| formula | symmetry | functional | remark | photon energy at which the direct absorption coefficient reaches 1 μm⁻¹ [eV] | calculated excess of the optical onset over the energy gap [eV] | photon energy at which the direct absorption coefficient reaches 10 μm⁻¹ [eV] | coefficient of direct absorption for 589 nm light [per μm] | ideal solar conversion efficiency of a 0.5 micron thick PV cell without phonon-assisted absorption [%] |
|---|---|---|---|---|---|---|---|---|
| Na2GaF5 | Cmcm | r²SCAN shifted to the HSE06 gap | - | 8.55 | 0.47 | 8.93 | 0.00 | 0.0 |
| Sn2Ti2ZnO7 | C2/c | r²SCAN+rVV10 shifted to the HSE06 gap | - | 4.24 | 0.40 | 4.34 | 0.00 | 0.0 |
| CoLi8O5F | P1 | r²SCAN+U shifted to the HSE06 gap | - | 3.47 | 0.08 | 3.87 | 0.00 | 0.7 |
| CaTiP2O8 | P-3m1 | r²SCAN shifted to the HSE06 gap | - | 3.92 | 0.18 | 4.24 | 0.00 | 0.1 |
| ZrGe2F8 | C2/m | r²SCAN+rVV10 shifted to the HSE06 gap | - | 5.77 | 0.12 | 5.82 | 0.00 | 0.0 |
| Ba6Zn7F26 | C2/m | r²SCAN shifted to the HSE06 gap | - | 8.15 | 1.17 | 8.81 | 0.00 | 0.0 |
| Pa2Mn2Li8O11 | P1 | r²SCAN+U shifted to the HSE06 gap | - | 2.97 | 0.22 | 3.92 | 0.00 | 3.6 |
| U2YK3O9 | P-3m1 | r²SCAN shifted to the HSE06 gap | - | 4.38 | 0.56 | 4.44 | 0.00 | 0.0 |
| Sn2SrCs3Cl9 | P-3m1 | r²SCAN+rVV10 shifted to the HSE06 gap | - | 3.15 | 0.09 | 3.45 | 0.00 | 3.2 |
| KCmGeS4 | P21 | r²SCAN+rVV10 shifted to the HSE06 gap | - | 3.68 | 0.24 | 3.94 | 0.00 | 0.8 |
| MnCo2Li5O8 | P1 | r²SCAN+U shifted to the HSE06 gap | - | 2.79 | 0.02 | 3.24 | 0.00 | 7.1 |
| Rb2PbPu3O12 | R-3m | r²SCAN shifted to the HSE06 gap | - | 2.79 | 0.02 | 2.79 | 0.00 | 6.9 |
| W3TiRb2O12 | C2 | r²SCAN shifted to the HSE06 gap | - | 4.51 | 0.21 | 4.79 | 0.00 | 0.0 |
| Rb2MnGeI6 | P1 | r²SCAN+U+rVV10 shifted to the HSE06 gap | - | 3.32 | 0.20 | 3.42 | 0.00 | 2.0 |
| RbSrNbO4 | P21/m | r²SCAN shifted to the HSE06 gap | - | 5.97 | 0.35 | 6.63 | 0.00 | 0.0 |
| SnGaBrCl4 | C2/m | r²SCAN+rVV10 shifted to the HSE06 gap | - | 3.97 | 0.06 | 4.12 | 0.00 | 0.0 |
| C12H11BrO2 | P2_1 | r²SCAN+rVV10 shifted to the HSE06 gap | - | 4.56 | 0.24 | 4.75 | 0.00 | 0.0 |
| C7H5N5 | P21/m | r²SCAN+rVV10 shifted to the HSE06 gap | - | 4.48 | 0.15 | 4.52 | 0.00 | 0.0 |
| K6ICl5 | C2/m | r²SCAN+rVV10 shifted to the HSE06 gap | - | 5.75 | 0.08 | 6.85 | 0.00 | 0.0 |
| Dy4Na5Si4O16F | I-4 | r²SCAN shifted to the HSE06 gap | 4f levels left out | 7.01 | 0.35 | 7.77 | 0.00 | 0.0 |
| MnCr(PO4)2 | P21/m | r²SCAN+U shifted to the HSE06 gap | - | 3.00 | 0.01 | 3.30 | 0.00 | 4.5 |
| Bi2B8O15 (bismuth octaborate) | P-1 | r²SCAN shifted to the HSE06 gap+SOC | - | 5.35 | 0.37 | 5.50 | 0.00 | 0.0 |
| Rb2TeBr2Cl4 | I4/m | r²SCAN+rVV10 shifted to the HSE06 gap | - | 3.25 | 0.40 | 3.31 | 0.00 | 2.2 |
| C26H20N6O12 | P-1 | r²SCAN+rVV10 shifted to the HSE06 gap | - | 3.30 | 0.12 | 3.44 | 0.00 | 2.3 |
| ZnCO3 (zinc(II) carbonate) | Pnma | r²SCAN shifted to the HSE06 gap | - | 6.20 | 0.31 | 7.17 | 0.00 | 0.0 |
| TiLi2Na2Se4 | I-42m | r²SCAN+rVV10 shifted to the HSE06 gap | - | 3.41 | 0.22 | 3.52 | 0.00 | 1.5 |
| ReMgLaO6 | P312 | r²SCAN shifted to the HSE06 gap | - | 3.70 | 0.29 | 3.95 | 0.00 | 0.6 |
| GdLiOSe | P4/nmm | r²SCAN shifted to the HSE06 gap | - | 3.86 | 0.32 | 4.40 | 0.00 | 0.3 |
| NiTi2O10P2 | P2_1/c | r²SCAN+U shifted to the HSE06 gap | - | 4.71 | 0.16 | 5.03 | 0.00 | 0.0 |
| Na2TlGaBr4 | P2/m | r²SCAN+rVV10 shifted to the HSE06 gap | - | 3.72 | 0.24 | 4.36 | 0.00 | 0.5 |
| VP4O12 | C2/m | r²SCAN+U shifted to the HSE06 gap | - | 3.33 | 0.37 | 3.41 | 0.00 | 2.4 |
| C22H24N2O18 | P-1 | r²SCAN+rVV10 shifted to the HSE06 gap | - | 4.15 | 0.00 | 4.17 | 0.00 | 0.0 |